Relaxed structures from a DFT study of CHCHCCH adsorbed on Pt(111)

They can include metastable forms and reference structures, such as a clean host or a free molecule. Learned potentials proposed many of the starting structures, and made any amorphous part.

A slab (C4H3Pt76), relaxed in rev-vdW-DF2 with the first 38 atoms held:
83
Lattice="12.1874 0 0 -6.0937 10.5546 0 0 0 22.5" pbc="T T F"
Pt 0 0 6
Pt 4.811 0.555 6
Pt 9.622 1.111 6
Pt 2.245 1.667 6
Pt 7.056 2.222 6
Pt -0.321 2.777 6
Pt 4.49 3.333 6
Pt 9.301 3.889 6
Pt 1.924 4.444 6
Pt 6.735 5 6
Pt -0.641 5.555 6
Pt 4.169 6.111 6
Pt -3.207 6.666 6
Pt 1.604 7.222 6
Pt 6.414 7.777 6
Pt -0.962 8.333 6
Pt 3.849 8.888 6
Pt -3.528 9.444 6
Pt 1.283 9.999 6
Pt 3.207 0.37 8.283
Pt 8.018 0.926 8.283
Pt 0.641 1.481 8.283
Pt 5.452 2.037 8.283
Pt 10.263 2.592 8.283
Pt 2.886 3.148 8.283
Pt 7.697 3.703 8.283
Pt 0.321 4.259 8.283
Pt 5.132 4.814 8.283
Pt -2.245 5.37 8.283
Pt 2.566 5.925 8.283
Pt 7.377 6.481 8.283
Pt 0 7.036 8.283
Pt 4.811 7.592 8.283
Pt -2.566 8.147 8.283
Pt 2.245 8.703 8.283
Pt -5.132 9.258 8.283
Pt -0.321 9.814 8.283
Pt 4.49 10.369 8.283
Pt 1.628 0.14 10.519
Pt 6.421 0.736 10.518
Pt 3.857 1.829 10.518
Pt 1.287 2.931 10.533
Pt 6.119 3.5 10.523
Pt -1.26 4.049 10.528
Pt 3.543 4.612 10.532
Pt 8.377 5.155 10.541
Pt 5.795 6.268 10.539
Pt -4.143 7.932 10.534
Pt 11.219 1.252 10.572
Pt 8.702 2.352 10.596
Pt 1.002 5.733 10.566
Pt -1.561 6.849 10.581
Pt 3.223 7.401 10.602
Pt 0.662 8.497 10.559
Pt 5.441 9.022 10.587
Pt -1.887 9.581 10.586
Pt 2.9 10.151 10.584
Pt 4.764 0.589 12.834
Pt 2.269 1.621 12.826
Pt 7.042 2.266 12.842
Pt -0.292 2.712 12.834
Pt 4.511 3.31 12.829
Pt 9.331 3.837 12.843
Pt 1.961 4.351 12.832
Pt 6.779 4.965 12.835
Pt -0.639 5.439 12.825
Pt 4.229 6.031 12.83
Pt -3.148 6.616 12.845
Pt 6.546 7.697 12.848
Pt 1.155 10.126 12.765
Pt -5.964 10.518 12.799
Pt 1.624 7.071 12.919
Pt -3.45 9.384 12.861
Pt 9.576 1.049 13.016
Pt 4.048 8.796 12.984
Pt -0.903 8.298 13.052
C 1.631 8.94 14.268
C 0.566 8.025 14.466
C 3.756 10.279 14.517
C 2.921 9.169 14.888
H 4.584 10.506 15.199
H 0.315 7.512 15.401
H 3.207 8.562 15.757

A slab (C4H3Pt76), relaxed in rev-vdW-DF2 with the first 38 atoms held:
83
Lattice="12.1874 0 0 -6.0937 10.5546 0 0 0 22.5" pbc="T T F"
Pt 0 0 6
Pt 4.811 0.555 6
Pt 9.622 1.111 6
Pt 2.245 1.667 6
Pt 7.056 2.222 6
Pt -0.321 2.777 6
Pt 4.49 3.333 6
Pt 9.301 3.889 6
Pt 1.924 4.444 6
Pt 6.735 5 6
Pt -0.641 5.555 6
Pt 4.169 6.111 6
Pt -3.207 6.666 6
Pt 1.604 7.222 6
Pt 6.414 7.777 6
Pt -0.962 8.333 6
Pt 3.849 8.888 6
Pt -3.528 9.444 6
Pt 1.283 9.999 6
Pt 3.207 0.37 8.283
Pt 8.018 0.926 8.283
Pt 0.641 1.481 8.283
Pt 5.452 2.037 8.283
Pt 10.263 2.592 8.283
Pt 2.886 3.148 8.283
Pt 7.697 3.703 8.283
Pt 0.321 4.259 8.283
Pt 5.132 4.814 8.283
Pt -2.245 5.37 8.283
Pt 2.566 5.925 8.283
Pt 7.377 6.481 8.283
Pt 0 7.036 8.283
Pt 4.811 7.592 8.283
Pt -2.566 8.147 8.283
Pt 2.245 8.703 8.283
Pt -5.132 9.258 8.283
Pt -0.321 9.814 8.283
Pt 4.49 10.369 8.283
Pt 1.623 0.174 10.529
Pt 6.429 0.741 10.527
Pt 3.862 1.851 10.529
Pt 8.676 2.412 10.539
Pt 6.093 3.523 10.533
Pt 8.351 5.179 10.539
Pt 5.765 6.289 10.53
Pt -4.144 7.946 10.53
Pt 5.467 9.073 10.525
Pt -1.898 9.611 10.528
Pt 2.912 10.197 10.541
Pt 11.255 1.325 10.579
Pt 1.284 2.964 10.564
Pt -1.261 4.07 10.56
Pt 3.489 4.622 10.61
Pt 0.98 5.744 10.588
Pt -1.568 6.818 10.571
Pt 3.199 7.407 10.579
Pt 0.674 8.504 10.566
Pt 4.856 0.56 12.829
Pt 9.651 1.117 12.843
Pt 2.318 1.603 12.804
Pt 7.093 2.239 12.826
Pt 4.557 3.321 12.842
Pt 9.315 3.898 12.832
Pt 6.771 5.01 12.832
Pt 4.235 6.124 12.844
Pt -3.179 6.673 12.838
Pt 6.46 7.771 12.823
Pt -0.939 8.366 12.831
Pt 3.918 8.913 12.828
Pt -3.487 9.428 12.829
Pt 1.311 10.057 12.823
Pt -6.044 10.522 12.827
Pt -0.625 5.599 12.911
Pt -0.311 2.7 12.959
Pt 2.029 4.419 12.961
Pt 1.678 7.342 12.995
C 0.641 3.592 14.477
C 0.527 4.985 14.47
C 1.461 7.15 14.95
H 1.039 3.003 15.311
C 0.915 5.999 15.427
H 1.816 7.946 15.611
H 0.795 5.807 16.5

A slab (C4H3Pt76), relaxed in rev-vdW-DF2 with the first 38 atoms held:
83
Lattice="12.1874 0 0 -6.0937 10.5546 0 0 0 22.5" pbc="T T F"
Pt 0 0 6
Pt 4.811 0.555 6
Pt 9.622 1.111 6
Pt 2.245 1.667 6
Pt 7.056 2.222 6
Pt -0.321 2.777 6
Pt 4.49 3.333 6
Pt 9.301 3.889 6
Pt 1.924 4.444 6
Pt 6.735 5 6
Pt -0.641 5.555 6
Pt 4.169 6.111 6
Pt -3.207 6.666 6
Pt 1.604 7.222 6
Pt 6.414 7.777 6
Pt -0.962 8.333 6
Pt 3.849 8.888 6
Pt -3.528 9.444 6
Pt 1.283 9.999 6
Pt 3.207 0.37 8.283
Pt 8.018 0.926 8.283
Pt 0.641 1.481 8.283
Pt 5.452 2.037 8.283
Pt 10.263 2.592 8.283
Pt 2.886 3.148 8.283
Pt 7.697 3.703 8.283
Pt 0.321 4.259 8.283
Pt 5.132 4.814 8.283
Pt -2.245 5.37 8.283
Pt 2.566 5.925 8.283
Pt 7.377 6.481 8.283
Pt 0 7.036 8.283
Pt 4.811 7.592 8.283
Pt -2.566 8.147 8.283
Pt 2.245 8.703 8.283
Pt -5.132 9.258 8.283
Pt -0.321 9.814 8.283
Pt 4.49 10.369 8.283
Pt 11.231 1.298 10.523
Pt -1.275 4.053 10.531
Pt 3.552 4.631 10.541
Pt 8.335 5.171 10.536
Pt 0.974 5.743 10.515
Pt 5.78 6.295 10.537
Pt -1.597 6.836 10.519
Pt 3.218 7.415 10.534
Pt -4.162 7.962 10.524
Pt 5.468 9.091 10.537
Pt 1.634 0.211 10.58
Pt 6.415 0.739 10.579
Pt 3.868 1.858 10.578
Pt 8.622 2.402 10.584
Pt 1.312 2.944 10.568
Pt 6.095 3.497 10.604
Pt 0.66 8.534 10.579
Pt -1.91 9.631 10.567
Pt 2.879 10.185 10.557
Pt 0.057 0.025 12.843
Pt 9.721 1.117 12.809
Pt -0.288 2.782 12.842
Pt 9.337 3.9 12.821
Pt 1.909 4.501 12.805
Pt 6.741 5.043 12.837
Pt -0.614 5.526 12.821
Pt -3.207 6.636 12.825
Pt 1.623 7.216 12.848
Pt 6.414 7.787 12.831
Pt -0.962 8.203 12.835
Pt 3.898 8.898 12.836
Pt -3.576 9.36 12.841
Pt 4.755 0.325 12.857
Pt 4.451 3.479 12.925
Pt 4.175 6.186 12.851
Pt 1.349 9.939 12.942
Pt 2.32 1.689 13.01
Pt 7.048 2.3 13.002
C 5.921 1.236 14.362
C 3.683 2.388 14.449
C 7.192 0.67 14.469
C 4.595 1.308 14.855
H 3.12 2.891 15.248
H 7.852 0.726 15.339
H 4.303 0.647 15.681
